DFT results

Calculations on SnGeS₂Se₂ in Cm with rev-vdW-DF2 (remark: doubtful) yield an average electron effective mass of 0.32 m_e.